Simulation summary

* AgLuS2 (C2): DFT (r2SCAN) average electron effective mass 0.49 mₑ
* Al4HfV2 (I4/mmm): hybrid DFT (HSE06) electronic DOS in a window of about ±0.2 eV centered on the Fermi energy 0.331 states/eV per atom, GH 97.01 GPa, E_Hill 237.3 GPa, elastic modulus C11 245.8 GPa, elastic modulus C12 129.7 GPa, elastic modulus C13 57.83 GPa
* BeCd2ZnTe4 (R3m): PET-OMAD-S (machine-learned potential) (remark: without LO-TO splitting) maximum zone-center phonon frequency (no LO-TO splitting) 462 1/cm
* F6RaRb (Pm-3), +2% uniaxial strain along [001], other dimensions held: DFT-PBEsol lowest q = 0 optical phonon frequency ν_opt (minus sign if imaginary) 62.98 1/cm
* F6NaRb2Tl (R-3): DFT-PBEsol volume per atom 17.2 Å^3/atom
* Li6PO5I (F-43m): r2SCAN+D4 calculated smallest direct gap 6.195 eV
* HfPt3Zn3Zr2 (Amm2): rSCAN (remark: doubtful: it includes the strain energy of another functional's geometry) formation energy referenced to the P-62m phases of ZrPtZn and HfPtZn -0.064 meV/atom
* CMgScSnTi (Pmmm): DFT-PBEsol electronic DOS in a window of about ±0.2 eV centered on the Fermi energy 0.586 states/eV per atom, GH 83.61 GPa, E_Hill 200.7 GPa, isotropic Poisson ratio (VRH) 0.200, longitudinal wave speed cL in a polycrystal 6.681 km s⁻¹, vt (polycrystal) 4.091 km s⁻¹
* Nb2AlC (R-3m), +3% biaxial strain in the (0001) plane, other dimensions held: hybrid DFT (HSE06) electronic DOS in a window of about ±0.2 eV centered on the Fermi energy 0.405 states/eV per atom, ⟨vF⟩ 5.329 10⁵ m/s, total energy per atom referenced to zero strain 31.50 meV/atom, average in-plane stress (σxx + σyy)/2 (tensile > 0) 10.75 GPa
* As4Ca2SrTl2 (C2/m), on the lattice of SrCa2In2As4: hybrid DFT (HSE06) calculated smallest direct gap 0.658 eV
* Ga4SeTe3 (Pm): GLLB-SC calculated Eg 0.93 eV
* Au2In2SbSn (R3m): r2SCAN+SOC electronic DOS in a window of about ±0.2 eV centered on the Fermi energy 0.309 states/eV per atom